First-principles data

formula; symmetry; case; method; remark; result
ZrTi5N6; C2/m; -2% biaxial strain in the (001) plane; DFT-r2SCAN; -; "DOS within ~0.4 eV of EF 0.400 states/eV per atom; strain energy per atom 14.30 meV/atom; ⟨σ∥⟩ (tension positive) -11.59 GPa"
Fe3Co4Ni5; P2/m; -; DFT-PBEsol; -; "DOS within ~0.4 eV of EF 0.905 states/eV per atom; electron spin polarization in an energy window around EF -41.78 %; largest on-site spin moment 2.651 μ_B"
Pt3CoNi8 intermetallic; Pmmm, no. 47; cell parameters taken from Fe3CoNi8; DFT-PBEsol; -; "DOS within ~0.4 eV of EF 1.357 states/eV per atom; electron spin polarization in an energy window around EF -43.70 %; largest on-site spin moment 1.636 μ_B"
HfTi2VO8 (hafnium titanium vanadium oxide); Cmmm, no. 65; +1.6% equibiaxial strain in (010); SCAN; doubtful: the average over energy may be far from the value at the Fermi level itself, and can even change the other way; "DOS within ~0.4 eV of EF 0.227 states/eV per atom; electron spin polarization in an energy window around EF 99.61 %"
NbSi7C8; P3m1, no. 156; -; DFT-PBE; -; DOS within ~0.4 eV of EF 0.130 states/eV per atom
TiTa intermetallic; Pmmn, no. 59; -; revPBE; -; DOS within ~0.4 eV of EF 1.247 states/eV per atom
Ta3V8W intermetallic; R3m, no. 160; -; DFT-PBEsol; -; DOS within ~0.4 eV of EF 0.826 states/eV per atom
Mg4Cu4S5Se3; R3m; -; DFT-PBEsol; -; DOS within ~0.4 eV of EF 0.561 states/eV per atom
Hf3NbS8 (hafnium niobium sulfide); P2/m, no. 10; under uniaxial strain of -1.5% in the [010] direction; PBE+D3(BJ); -; "DOS within ~0.4 eV of EF 0.231 states/eV per atom; strain energy per atom 2.244 meV/atom; applied uniaxial stress (σ > 0 for tension) -2.261 GPa"
HfZr2TiSe8 (hafnium zirconium titanium selenide); P2/m, no. 10; +1% equibiaxial strain in (100); GFN1-xTB (tight binding); -; DOS within ~0.4 eV of EF 0.780 states/eV per atom
CsGa7 intermetallic; R-3m, no. 166; under uniaxial strain of -1.5% in the [1-100] direction; DFT-PBEsol; -; "DOS within ~0.4 eV of EF 0.154 states/eV per atom; strain energy per atom 1.125 meV/atom; applied uniaxial stress (σ > 0 for tension) -1.033 GPa"
HfTaNbZrO8; Cmm2, no. 35; cell parameters taken from HfTaNbTiO8; DFT-PBE; doubtful; DOS within ~0.4 eV of EF 0.492 states/eV per atom
Nb3WSi2 (niobium tungsten silicide); C2, no. 5; -; LAK; -; DOS within ~0.4 eV of EF 0.627 states/eV per atom
Be2Ru intermetallic; P63/mmc, no. 194; -; DFT-PBEsol; -; DOS within ~0.4 eV of EF 0.622 states/eV per atom
V2NbMoO8; Cmmm; -; DFT-PBE; -; "DOS within ~0.4 eV of EF 0.456 states/eV per atom; electron spin polarization in an energy window around EF 54.68 %; largest on-site spin moment 1.500 μ_B"
Zr3Ti4N7; C2/m; -; optB88-vdW; -; DOS within ~0.4 eV of EF 0.413 states/eV per atom
HfZr2N3 (hafnium zirconium nitride); P21/m, no. 11; -; DFT (LDA); -; DOS within ~0.4 eV of EF 0.321 states/eV per atom
HfVS4 (hafnium vanadium sulfide); P-6m2, no. 187; spin polarization neglected; vdW-DF-C09; -; DOS within ~0.4 eV of EF 0.507 states/eV per atom
ZrCo6Ge3Si3; P-6m2, no. 187; [1-100] axis strained by +1.6%, remaining dimensions unchanged; DFT (LDA); -; "DOS within ~0.4 eV of EF 0.678 states/eV per atom; strain energy per atom 3.297 meV/atom; applied uniaxial stress (σ > 0 for tension) 5.457 GPa"
Si3Sb4; P63/m, no. 176; -; DFT-PBE; -; DOS within ~0.4 eV of EF 0.332 states/eV per atom
TaW2MoSe8 (tantalum tungsten molybdenum selenide); P3m1, no. 156; -3.6% equibiaxial strain in (0001); DFT-r2SCAN; -; DOS within ~0.4 eV of EF 0.227 states/eV per atom
Na2ScTa2O8 (sodium scandium tantalum oxide); P4/mmm, no. 123; -; DFT-r2SCAN; -; DOS within ~0.4 eV of EF 0.332 states/eV per atom
PbSi2C2Sn; P3m1; -3.6% uniaxial strain along [0001]; DFT (LDA); -; DOS within ~0.4 eV of EF 0.263 states/eV per atom
TaCo4Al intermetallic; P-3m1, no. 164; spin polarization neglected; DFT (LDA); -; DOS within ~0.4 eV of EF 1.321 states/eV per atom